Calculated properties

rhombohedral Ni$_{2}$MoSi$_{3}$ (space group #160) by PET-OMat-S (machine-learned potential) -> G$_{VRH}$ 52.12 GPa, Hill-averaged Young's modulus 141.2 GPa, C11 218.9 GPa, C12 129.3 GPa, C13 128.4 GPa, C33 254.5 GPa
monoclinic Au$_{2}$NaK$_{2}$CsAs$_{2}$ (space group #6) by SevenNet-l3i5 (machine-learned potential) (remark: doubtful: it relaxed to a cell whose proportions differ from the given one's by over 8%) -> G$_{VRH}$ 4.46 GPa, Hill-averaged Young's modulus 12.33 GPa, highest zone-center phonon frequency of the computed cell 211.3 cm⁻¹, K$_{3}$NaAu$_{2}$As$_{2}$–Cs$_{3}$NaAu$_{2}$As$_{2}$ mixing energy (Pm endmembers as reference) 10.68 meV per atom, VRH Poisson's ratio 0.383, longitudinal wave speed c$_{L}$ in a polycrystal 2.143 km s⁻¹
monoclinic ZrHfY$_{4}$C$_{6}$ (space group #12) by PET-MAD-S 1.6 (machine-learned potential) -> G$_{VRH}$ 81.27 GPa, Hill-averaged Young's modulus 203.0 GPa, highest zone-center phonon frequency of the computed cell 537.4 cm⁻¹, Y$_{2}$ZrC$_{3}$–Y$_{2}$HfC$_{3}$ mixing energy (P$\bar{3}$m1 endmembers as reference) -0.290 meV per atom, VRH Poisson's ratio 0.249, longitudinal wave speed c$_{L}$ in a polycrystal 6.197 km s⁻¹
orthorhombic AgInBaSSe$_{2}$ (space group #63) by MACE-MPA-0 (machine-learned potential) -> G$_{VRH}$ 15.47 GPa, Hill-averaged Young's modulus 40.69 GPa, highest zone-center phonon frequency of the computed cell 232.3 cm⁻¹, VRH Poisson's ratio 0.316, longitudinal wave speed c$_{L}$ in a polycrystal 3.132 km s⁻¹, polycrystalline shear wave velocity 1.626 km s⁻¹
HfTaV2Ge2 (space group Cmcm) by MACE-MPA-0 (machine-learned potential) -> G$_{VRH}$ 71.60 GPa, Hill-averaged Young's modulus 188.6 GPa, highest zone-center phonon frequency of the computed cell 292.5 cm⁻¹, VRH Poisson's ratio 0.317, longitudinal wave speed c$_{L}$ in a polycrystal 5.040 km s⁻¹, polycrystalline shear wave velocity 2.608 km s⁻¹
cubic SnHf$_{3}$O$_{8}$ (space group #215) by MACE-MPA-0 (machine-learned potential) -> G$_{VRH}$ 43.67 GPa, Hill-averaged Young's modulus 123.0 GPa, C11 362.2 GPa, C12 154.5 GPa, C44 22.25 GPa, VRH Poisson's ratio 0.408
cubic antiperovskite Ca3GeO (space group Pm-3m) by BEEF-vdW -> G$_{VRH}$ 47.88 GPa, Hill-averaged Young's modulus 111.0 GPa, C11 116.9 GPa, C12 22.93 GPa, C44 48.48 GPa, VRH Poisson's ratio 0.159
tetragonal NiTaHf$_{2}$ (space group #123) by PET-OMat-S (machine-learned potential) -> G$_{VRH}$ 57.24 GPa, Hill-averaged Young's modulus 151.8 GPa, C11 230.1 GPa, C12 115.0 GPa, C13 108.4 GPa, C33 189.5 GPa
Mo2Mn3Co (space group R-3m) by PET-OMat-S (machine-learned potential) -> G$_{VRH}$ 107.5 GPa, Hill-averaged Young's modulus 281.6 GPa, C11 385.4 GPa, C12 168.0 GPa, C13 174.2 GPa, C33 417.6 GPa
ZnCdSn2O6 (space group R3) by SevenNet-0 (machine-learned potential) -> G$_{VRH}$ 63.50 GPa, Hill-averaged Young's modulus 168.4 GPa, highest zone-center phonon frequency of the computed cell 648.8 cm⁻¹, CdSnO$_{3}$–ZnSnO$_{3}$ mixing energy (R3c endmembers as reference) 11.02 meV per atom, VRH Poisson's ratio 0.326, longitudinal wave speed c$_{L}$ in a polycrystal 5.995 km s⁻¹
monoclinic Cd$_{4}$Ca$_{3}$SrP$_{6}$ (space group #8) by PET-OMAD-S (machine-learned potential) -> G$_{VRH}$ 33.61 GPa, Hill-averaged Young's modulus 84.14 GPa, highest zone-center phonon frequency of the computed cell 398.1 cm⁻¹, Sr$_{2}$Cd$_{2}$P$_{3}$–Ca$_{2}$Cd$_{2}$P$_{3}$ mixing energy (C2/m endmembers as reference) -0.150 meV per atom, VRH Poisson's ratio 0.252, longitudinal wave speed c$_{L}$ in a polycrystal 4.721 km s⁻¹
Sr2Sc2Bi2S (space group I4/mmm) by PET-MAD-S 1.6 (machine-learned potential) -> G$_{VRH}$ 25.82 GPa, Hill-averaged Young's modulus 64.52 GPa, C11 106.6 GPa, C12 17.04 GPa, C13 13.20 GPa, C33 87.79 GPa
orthorhombic Hf$_{3}$SiO$_{8}$ (space group #71) by SevenNet-l3i5 (machine-learned potential) -> G$_{VRH}$ 97.82 GPa, Hill-averaged Young's modulus 254.0 GPa, VRH Poisson's ratio 0.298, longitudinal wave speed c$_{L}$ in a polycrystal 6.389 km s⁻¹, polycrystalline shear wave velocity 3.426 km s⁻¹, Debye temperature derived from elastic moduli 504.9 K
Cs2CaZn2Se2S2 (space group C2/m) by r²SCAN -> G$_{VRH}$ 18.15 GPa, Hill-averaged Young's modulus 44.87 GPa, Cs$_{2}$CaZn$_{2}$S$_{4}$–Cs$_{2}$CaZn$_{2}$Se$_{4}$ mixing energy (C2/m endmembers as reference) 12.15 meV per atom, VRH Poisson's ratio 0.236, longitudinal wave speed c$_{L}$ in a polycrystal 3.492 km s⁻¹, polycrystalline shear wave velocity 2.053 km s⁻¹
monoclinic BiYIr$_{4}$O$_{12}$ (space group #12) by MACE-MPA-0 (machine-learned potential) -> G$_{VRH}$ 44.10 GPa, Hill-averaged Young's modulus 118.2 GPa, highest zone-center phonon frequency of the computed cell 586.6 cm⁻¹, Ir$_{2}$BiO$_{6}$–Ir$_{2}$YO$_{6}$ mixing energy (P$\bar{3}$1m endmembers as reference) -1.975 meV per atom, VRH Poisson's ratio 0.340, longitudinal wave speed c$_{L}$ in a polycrystal 4.513 km s⁻¹
monoclinic Ag$_{2}$SrBaSb$_{2}$Se$_{6}$ (space group #6) by PET-OMat-S+D3(BJ) (machine-learned potential) -> G$_{VRH}$ 16.70 GPa, Hill-averaged Young's modulus 44.00 GPa, highest zone-center phonon frequency of the computed cell 174.8 cm⁻¹, BaAgSbSe$_{3}$–SrAgSbSe$_{3}$ mixing energy (P21/m endmembers as reference) 4.005 meV per atom, VRH Poisson's ratio 0.317, longitudinal wave speed c$_{L}$ in a polycrystal 3.199 km s⁻¹